Calculated properties

Li2La2Sb3As (P4mm) by r2SCAN -> total magnetic moment per atom 0.0 μB per atom
KO₅ScV₃ (Pm, monoclinic) by r²SCAN+U -> enthalpy of formation -2.5 eV/atom
TlCrS2 (R3m) by r2SCAN -> shear modulus G 32 GPa, Young's modulus 82 GPa
Bi₉Mg₁₄PmSn (P-1, triclinic) by r2SCAN -> enthalpy of formation -0.3 eV/atom
I₂Li₂SnTe (I4/mmm, tetragonal) by HSE06 -> calculated E_gap 0.5 eV
Li₂Pt (Fm-3m, cubic) by r2SCAN -> enthalpy of formation -0.2 eV/atom
Br₃CsPt (Pm-3m, cubic) by r2SCAN -> enthalpy of formation -1.0 eV/atom
YFePt2 (P63/mmc) by r2SCAN -> max. atomic moment 3.36 μ_B, net magnetization 0.55 T, magnitude of the spin polarisation P at the Fermi energy 21 %, energy gain of the FM state over the most stable alternative spin configuration 21 meV per magnetic atom
ordered Na₂.₅Li₀.₅Bi (R3m, rhombohedral) by r²SCAN+rVV10 -> enthalpy of formation -0.5 eV/atom
BrNbSe (P2₁/m, monoclinic) by HSE06 -> calculated E_gap 0.0 eV
Bi2TeSe2 (R-3m) by r²SCAN+D4 -> volume per atom 31 A^3/atom
F₇Zr₂ (P2₁/m, monoclinic) by PBE -> max. atomic moment 0.31 μ_B, net magnetization 0.00 T, energy gain of the FM state over the most stable alternative spin configuration -5 meV per magnetic atom
cobalt oxyhydroxide (CoO(OH)) (Pca2₁, orthorhombic) by r²SCAN+rVV10 -> total magnetic moment per atom 0.0 μB per atom
K₂MgS₄Si (I-4, tetragonal) by HSEsol -> calculated E_gap 4.5 eV
GeLiY (P-62m, hexagonal), no spin by r2SCAN -> shear modulus G 52 GPa, Young's modulus 122 GPa
Bi₂Ca₃Li₄Sn (I4mm, tetragonal) by r²SCAN+rVV10 -> enthalpy of formation -0.8 eV/atom
Co2NBr (C2) by r²SCAN+rVV10 -> D_calc 5.82 g/cm³, E_compound − E_competing phases 257 meV atom⁻¹, cohesive energy per atom 4.05 eV/atom, density of states at the Fermi energy 0.25 per eV per atom
AuInTb (P6₃/mmc, hexagonal), no spin by r2SCAN -> bulk modulus B 86 GPa
Li5Ta3S10 (C2/m) by r2SCAN -> enthalpy of formation -1.2 eV/atom
CoH₄Sc (Cmcm, orthorhombic) by r2SCAN -> D_calc 4.17 g/cm³, cohesive energy per atom 3.44 eV/atom, density of states at the Fermi energy 0.29 per eV per atom
BiLuO₆Ra₂ (Fm-3m, cubic) by r2SCAN -> D_calc 9.68 g/cm³, E_compound − E_competing phases -116 meV atom⁻¹, cohesive energy per atom 5.27 eV/atom
Cl₃NY₂ (C2/c, monoclinic) by HSE06 -> calculated E_gap 5.0 eV
Fe₂Li₃O₅ (C2/m, monoclinic) by r2SCAN -> enthalpy of formation -1.9 eV/atom
B₂IrNb₂ (Cmmm, orthorhombic) by PBE -> volume per atom 12 A^3/atom